Compound; Space group; Case; Method; Remark; Result
4H-silicon carbide; -; H interstitial defect paired with vanadium substituting for Si, 4H polytype, charge +2, on the Si site with 4 C at 1.88 to 1.89 Å, atom: C with 1 H at 1.09 Å and 3 Si at 1.87 Å, 1.1 Å from the defect; PBEsol ΔSCF on r²SCAN geometries; "such values missed their lab check; it made C-H's shift too negative"; "ΔE_B(C 1s) relative to the same site in the perfect lattice 0.88 eV; C 1s binding energy minus its site-averaged value in the defect-free lattice 0.91 eV"
Nb; Im-3m; Cr migration by the interstitial mechanism; r2SCAN; this method missed its lab check; highest saddle-point energy relative to the substitutional solute 2.80 eV
the aqueous cleavage of the Si-O bond of Si(C6H5)(OH)2-OSiH3 (a cluster model of a low-k film or a silane's monolayer) by OH⁻; -; 3 further explicit waters, etchant at 1 mol/L, associative path; LC-ωPBE-D3(BJ)/SMD//B3LYP-D4; this method missed its lab check; "Gibbs free energy of association of the separated reactants into the reactant complex at 25 °C -6.5 kJ/mol; ΔG_TS1 relative to the sum of the isolated reactants (Si–O bond making, T = 25 °C) 38.2 kJ/mol; G(adduct intermediate) − G(separated reactants) at 25 °C 13.4 kJ/mol; Gibbs free energy change ΔG on going from the separated reactants to the second TS (Si–O scission) at 25 °C 37.3 kJ/mol; Gibbs energy ΔG of the post-reactive complex relative to the reactants at infinite separation (25 °C) -7.9 kJ/mol"
indium gallium zinc oxide; R3m; Fe substituting for In, ordered model, charge +1, 4 unpaired electrons, no free-carrier scattering, 1e20 defects/cm³, averaged over directions; r²SCAN + T-matrix and Boltzmann transport; "this method missed its lab check on dopants that give free carriers; the defect's scattering is probably a little low; leaves out scattering by the defect's spin or reorientation; the change in the bonds probably reaches beyond the atoms calculated; the real, disordered material conducts heat much less well"; κ_lat at 300 K with the defect modeled as a pure force-constant perturbation 20.2 W/(m·K)
MoO2F2* → MoO2F* + F* on Mo(110) already carrying 3.6 × 10¹⁴ C2H5/cm²; -; 1.12 nm² cell; rev-vdW-DF2; -; "Mo-F separation at the saddle point for the dissociating bond 2.52 Å; absolute value of the transition-state imaginary frequency, frozen slab 158 cm-1; total net Bader charge of the adsorbed species in the TS geometry -2.25 e; zero-point vibrational energy correction to the forward reaction barrier -0.03 eV"
SiH2I/PtSi(011) (b < a < c setting, Si-terminated) with 5.1 F/nm² preadsorbed; -; 1.58 nm² cell; rev-vdW-DF2; this method missed its lab check on clean surfaces; "formation energy referenced to gas-phase SiH4, HI and H2 -1.18 eV; coverage-induced change in adsorption energy from the clean surface (positive if weaker) 0.61 eV"
aniline adsorbed on α-cristobalite SiO2(101) with 4.9 OCH3 per nm²; -; coverage 0.61 per nm², reacted: split into C7H9N (with CH3 from the surface, unbound) and H (on O), 1 N-H bond opened; ωB97M-V//r²SCAN+rVV10; "not checked against measurements; other products may be lower"; adsorption energy of the reacted state relative to the gas-phase molecule (negative if exothermic) -1.01 eV
O_i defect in amorphous In-Ga-Zn oxide, cation ratio In:Ga:Zn = 1:3:6; -; mean over 3 sites with 1 Ga + 3 Zn around the defect's anion; HSE06; "a learned potential made the glass; not checked against measurements; it may sooner change its charge at some sites; a lower hop is often missed"; lowest single-hop barrier (charge -2, the spare oxide ion moves on) 0.45 eV
monoclinic zirconia; P2_1/c; Si substituting for Zr paired with Hf substituting for Zr, charge -1, spin 1/2, about C1 symmetry, nucleus: O with 3 Zr at 2.08 to 2.14 Å, 2.84 Å from the atom with the most spin; r²SCAN on HSE06 geometries; in a test radical the isotropic part was over 25% off the all-electron value; "¹⁷O A_iso -41.6 MHz; axial component of the ¹⁷O hyperfine tensor, (A∥ − A_iso)/2 -3.80 MHz"
hydroxylated beta-Ga2O3 (010) surface with 5.8 terminal and 5.8 bridging OH groups per square nanometre; -; reaction O-H* + Ga(NEt2)3 → O-Ga(NEt2)2* + HNEt2 (first ligand exchange), 1.37 nm² cell; HSE06-D3(BJ)//r²SCAN+rVV10; r2SCAN+rVV10 missed its lab check on barriers; "activation barrier from the adsorbed state 0.18 eV; ΔE‡ measured from the infinitely separated reactants -1.61 eV; reverse barrier from the adsorbed products 0.03 eV"
elementary step HI_ad → H_ad + I_ad on the Ru(0001) surface in the presence of 9.8 coadsorbed CO per nm²; -; 1.02 nm² cell; RPBE//rev-vdW-DF2; "any barrier to entering the layer is left out; the saddle is mainly another motion than the bond's breaking"; saddle-point energy with respect to the gaseous reactant 0.63 eV
clean m-HfO2(001); -; "C atom (bonded to 2 H, C and Ga; one of 2 alike) of intact adsorbed GaEt3, coverage 0.95 per nm²"; HSE06 ΔSCF on r²SCAN+rVV10 geometries; "its lab check passed, but had no case like this; the surface is metastable, as it has a lower form"; C 1s binding energy (referenced to the vacuum level of the adsorbate-free surface, calibrated to one measured line) 288.91 eV
an O vacancy with 2 La in place of 2 Hf beside it near the interface of amorphous HfO2 on monolayer WS2; -; 1.1 Å into the amorphous HfO2 from interface 1; HSE06+D3(BJ); one site in one model; total spin magnetisation in charge state 0 0.00 μB
amorphous multicomponent oxide with In, Ga and Zn cations in a mole ratio of 3:1:1; -; "In atom (bonded to 5 O; to 6 O without the defect; 2.68 Å from the defect) at an O vacancy (charge +2; the missing O was bonded to 2 In and 2 Zn; nearest metals Zn at 2.2 Å, In at 2.5 Å, Zn at 2.6 Å, In at 2.7 Å and Zn at 3.6 Å)"; r2SCAN; "not checked against measurements; a learned potential made the glass; without the cell's charged background, about 0.2 eV higher per unit of positive charge; with the core hole its sign may differ"; "In 1s binding energy shift in the initial-state approximation, relative to the In mean in the pristine film 0.24 eV; initial-state ΔBE(In 1s) vs. the same atom without the defect 0.16 eV"
S diffusion in bulk Ir; -; -; RPBE; the same calculation in r2SCAN missed its lab check; S_Ir–V_Ir pair migration barrier 1.83 eV
Mg diffusion along the Σ19 (331)[1-10] symmetric tilt grain boundary in fcc Al; -; -; r2SCAN; "this method missed its lab check; may depend on the cell's width"; "minimum activation energy over directions, referenced to bulk diffusion -0.36 eV; Q_gb,min − Q_bulk + E_seg -0.63 eV"
NbOI2-type NbOF2 monolayer; -; uniform polarization reversal at fixed lattice, s is the path length over all atoms; r²SCAN+rVV10; not checked against measurements; "metal off-centring along the M–O chain axis at s = 0.12 Å 0.08 Å; metal off-centring along the M–O chain axis at s = 0.26 Å 0.01 Å; metal off-centring along the M–O chain axis at s = 0.35 Å 0.00 Å; metal off-centring along the M–O chain axis at s = 0.49 Å 0.00 Å; metal off-centring along the M–O chain axis at s = 0.61 Å -0.05 Å; metal off-centring along the M–O chain axis at s = 0.69 Å -0.08 Å"
slab of Al0.25Ga0.75N with Si3N4-covered polar faces; -; "N atom (bonded to 1 H at 1.03 Å and 2 Si at 1.72 to 1.75 Å; 2.5 Å from the defect's centre; 2.6 Å into the amorphous Si3N4 from the interface at the metal face (0001) of Al0.25Ga0.75N) at an N dangling bond (backed by two Si and one Ga) (charge 0; spin moment 1 μB; 1.1 Å into the amorphous Si3N4 from the interface at the metal face (0001) of Al0.25Ga0.75N) in a stack"; HSE06 ΔSCF; "atoms' shifts narrowly missed their lab check; one small model of the interface; the mean of any spin-split line; includes this model's interface dipole"; N 1s binding energy minus its average over interior sites of the Al0.25Ga0.75N without the defect 0.31 eV
amorphous multicomponent oxide with In, Ga and Zn cations in a mole ratio of 4:1:1; -; "O atom (bonded to 4 In; 3.50 Å from the defect) at interstitial H (charge -1; as H on metal; nearest metals Ga at 1.6 Å, In at 2.0 Å, In at 3.1 Å, In at 3.3 Å and In at 3.4 Å)"; HSE06 on r²SCAN geometries; "such values missed their lab check; a learned potential made the glass; usually not the lowest form at this charge; includes a lasting rearrangement of the glass; the sign means little, as η is near 1"; ¹⁷O quadrupolar coupling constant C_Q 2.31 MHz
V_O near the a-SiO2/β-Ga2O3(-201) interface; -; 5.1 Å into the amorphous SiO2 from interface 1, total charge 0, reaction: Si-Si + H2O → Si-OH + H-Si; RPBE; "one path at one site in one model; an end point may not be fully relaxed; the path dips below its end; not checked against measurements"; "reverse energy barrier 2.07 eV; reaction energy, ΔE -1.16 eV"
(2×1)-reconstructed Si(100) carrying one H on every dimer atom; -; etch step F2(g) → F (on a further Si) + F (on its neighbour Si), with the surface's Si-Si and Si-Si parted, and Si-Si formed (the first reaction of F2 near the Si-Si back bond of (*Si)2(*SiH)SiH), 1.18 nm² cell; RPBE//r²SCAN+rVV10; not checked against measurements; energy of reaction, separated reactants to product -5.22 eV
β-Si3N4(0001) surface with 6.0 OH and 6.0 NH groups per nm²; -; reacted HfCp(NMe2)3 (turned into C11H24HfN3 (with H from the slab, on O)), coverage 0.67 per nm²; r²SCAN on r²SCAN+rVV10 geometries; "the surface is metastable, as it has a lower form; other products may be lower"; ΔE_vac (adsorbate-covered minus adsorbate-free surface) -0.65 eV
SiBr2I2* dissociation to SiBrI2* + Br* over Si-terminated HfSi(210) (lattice constants b < c < a); -; -; rev-vdW-DF2; "this method missed its lab check; it probably has a faster way to split"; saddle-point energy with respect to the gaseous reactant -3.06 eV
elementary step MoOI* + * → MoO* + I* on Mo5Si3(110) with Si termination; -; -; rev-vdW-DF2; -; "Mo-I separation at the saddle point for the dissociating bond 5.21 Å; absolute value of the transition-state imaginary frequency, frozen slab 45 cm-1; total net Bader charge of the adsorbed species in the TS geometry -0.17 e; zero-point vibrational energy correction to the forward reaction barrier 0.00 eV"
the reaction Ti(CH3)Cl3* + SiH3* → Ti(CH3)Cl2* + SiH3Cl* on Si/Ti-terminated C54-TiSi2(131) (axes a < b < c); -; -; r²SCAN+rVV10//rev-vdW-DF2; "the same calculation in rev-vdW-DF2 missed its lab check; the barrier may be too low, as DFT didn't follow the whole path"; activation energy relative to the separately adsorbed reactants 1.62 eV
the reaction Mo(N(CH3)2)4(g) + 2 SiH3CH3(g) → MoSi2(s) + 4 CH3NCH2(g) + 4 H2(g) + 2 CH4(g); -; -; rev-vdW-DF2; this method missed its lab check, putting depositions too far uphill; "electronic energy change of the reaction, ΔE 0.93 eV; free energy change of the reaction at 200 °C, 1 bar of each gas -4.05 eV; free energy change of the reaction at 300 °C, 1 bar of each gas -4.96 eV; free energy change of the reaction at 400 °C, 1 bar of each gas -5.86 eV"
tantalum nitride; Fm-3m; unsupported 0.64-nm-thick nanosheet with (111) faces, made, 5 atomic layers, both faces Ta-terminated; r2SCAN; -; "relaxed interlayer spacing d_1,2 (layers numbered from the top) 1.237 Å; relaxed interlayer spacing d_2,3 (layers numbered from the top) 1.254 Å; relaxed interlayer spacing d_3,4 (layers numbered from the top) 1.254 Å"
shorted metal-ferroelectric-metal structure of Pca2_1 HfO2(001) with W(110) as top and bottom electrodes; -; 8 cation planes thick, bcc W strained to fit the film, abrupt single-domain model, polarization counted from cubic fluorite, with 1/2 H added for each outermost cation at its top interface, polarized toward the top interface; r²SCAN+rVV10; the same calculation in HSE06 missed its lab check; "conduction-band offset from the electrode Fermi level (P away from the interface) 1.87 eV; electron barrier height for polarization directed toward the interface 2.20 eV; hole injection barrier at the electrode from which the polarization points away 3.11 eV; hole barrier Φ_h at the interface with positive bound polarization charge 2.78 eV"
GaSb; F-43m; Ga vacancy at the Ga core of the 30° Shockley partial, Burgers vector 1/6⟨112⟩, line along ⟨110⟩, glide plane (111), core structure: glide set, with its core atoms paired along the line, one defect per 17.3 Å of line; HSE06 on r²SCAN geometries; "not checked against measurements; includes the potential of a charged line, which depends on the cell; an electronic state is unsure"; core-site defect level (0/-1) above bulk E_v 0.26 eV
amorphous In-Ga mixed oxide with a molar In-to-Ga ratio of 2:1; -; "O atom (bonded to 4 In; 3.20 Å from the defect) at interstitial H (charge -1; as a hydroxyl; nearest metals In at 2.5 Å, Ga at 2.6 Å, In at 2.6 Å, In at 2.7 Å and In at 3.3 Å)"; LAK on r²SCAN geometries; "such values missed their lab check; a learned potential made the glass; metals trap two of the electrons, and in HSE06 such forms are almost never as stable as charge +1"; ¹⁷O quadrupolar coupling constant C_Q 4.24 MHz
reaction Co(acac)2(g) + 16 H2O(g) → Co(s) + 10 CO2(g) + 23 H2(g); -; acac: acetylacetonate; ωB97M(2) with measured sublimation enthalpies; the same calculation in ωB97M-V missed its lab check; reaction enthalpy ΔH at T = 298 K 7.18 eV
bilayer of a-HfO2 on top of a-InGa3Zn2O8; -; "O atom (bonded to 1 H at 0.97 Å and 2 Ga at 1.91 to 1.98 Å; bonded to the added H; 3.5 Å into the amorphous InGa3Zn2O8 from the interface) at an O vacancy with added 2 H (charge +2; 5.9 Å into the amorphous InGa3Zn2O8 from the interface) in a stack"; PBEsol ΔSCF on HSE06 geometries; "atoms' shifts narrowly missed their lab check; one small model of the interface; includes a wider rearrangement of the stack; atoms move off their sites; the passivant doesn't stay bonded at the defect"; "O 1s core-level shift relative to the same atom in the defect-free structure 1.98 eV; O 1s ΔBE, initial-state part (with defect minus without, same atom) 1.30 eV; final-state relaxation contribution to the O 1s BE shift vs. the same atom with no defect 0.68 eV"